First-principles data

the gas-phase dissociative ionization e⁻ + NiBr(NH2) → Ni(NH2)⁺ + Br + 2 e⁻ by r²SCAN-D4//ωB97X-D3(BJ) (remark: not checked against measurements) -> thermochemical threshold energy at 0 K 11.48 eV
gas-phase dissociative electron attachment e⁻ + SiMe3(OAc) → SiMe3⁻ + OAc by r²SCAN-D4//ωB97X-D3(BJ) (remark: not checked against measurements) -> thermochemical threshold energy at 0 K 4.11 eV
gas-phase dissociative ionization e⁻ + InMe3(PH3) → InMe2(PH3)⁺ + CH3 + 2 e⁻ by PBE0-D3(BJ)//ωB97X-D3(BJ) (remark: not checked against measurements) -> thermochemical threshold energy at 0 K 7.88 eV
electron-induced dipolar dissociation of gaseous IrOCl2 into Cl⁻ and IrOCl⁺ by r²SCAN-D4//ωB97X-D3(BJ) (remark: not checked against measurements) -> thermochemical threshold energy at 0 K 9.67 eV
gas-phase EI fragmentation WHCl5 + e⁻ → [WHCl4]⁺ + Cl + 2e⁻ by r²SCAN-D4//ωB97X-D3(BJ) (remark: not checked against measurements) -> thermochemical threshold energy at 0 K 10.38 eV
gas-phase dissociative ionization e⁻ + GeHMe2Cl → GeMe2Cl⁺ + H + 2 e⁻ by CCSD(T)//ωB97X-D3(BJ) (remark: not checked against measurements) -> thermochemical threshold energy at 0 K 10.53 eV
electron ionization of gaseous SeF with loss of a neutral fluorine atom to leave Se⁺ + 2e⁻ by ωB97M-V//ωB97X-D3(BJ) (remark: not checked against measurements) -> thermochemical threshold energy at 0 K 13.15 eV
process BOI(g) + e⁻ → BO(g) + I⁺(g) + 2e⁻ by CCSD(T)//ωB97X-D3(BJ) (remark: not checked against measurements) -> thermochemical threshold energy at 0 K 13.78 eV
the gas-phase dissociative ionization e⁻ + CoCl2(OMe2) → CoCl(OMe2) + Cl⁺ + 2 e⁻ by ωB97M-V//ωB97X-D3(BJ) (remark: not checked against measurements) -> thermochemical threshold energy at 0 K 16.78 eV
the gas-phase dissociative ionization e⁻ + IrHCl3 → IrCl3⁺ + H + 2 e⁻ by ωB97M-V//ωB97X-D3(BJ) (remark: not checked against measurements; a ground state's spin is unsure) -> thermochemical threshold energy at 0 K 12.19 eV
electron-attachment-induced cleavage of vapor-phase GeH2FCl into neutral GeH2F and the atomic chlorine anion by PBE0-D3(BJ)//ωB97X-D3(BJ) (remark: not checked against measurements) -> thermochemical threshold energy at 0 K 0.63 eV
the gas-phase dissociative electron attachment e⁻ + Nb(NtBu)Br2 → Nb(NtBu)Br + Br⁻ by PBE0-D3(BJ)//ωB97X-D3(BJ) (remark: not checked against measurements) -> thermochemical threshold energy at 0 K 1.01 eV
the gas-phase dissociative electron attachment e⁻ + GeH(GeH3) → GeH⁻ + GeH3 by r²SCAN-D4//ωB97X-D3(BJ) (remark: not checked against measurements) -> thermochemical threshold energy at 0 K 0.92 eV
capture of a free electron by vapor-phase IrH(PF3) with dissociation to IrH⁻ + PF3 by B2GP-PLYP-D3(BJ)//ωB97X-D3(BJ) (remark: not checked against measurements; includes a large, rough spin-orbit shift; spin-contaminated) -> thermochemical threshold energy at 0 K 1.37 eV
dissociative attachment process e + SiF2(OH) → F + SiF(OH)⁻ in the gas phase by r²SCAN-D4//ωB97X-D3(BJ) (remark: not checked against measurements) -> thermochemical threshold energy at 0 K 4.66 eV
gas-phase dissociative electron attachment e⁻ + Te(tBu)F → TeF + tBu⁻ by CCSD(T)//ωB97X-D3(BJ) (remark: not checked against measurements) -> thermochemical threshold energy at 0 K 2.18 eV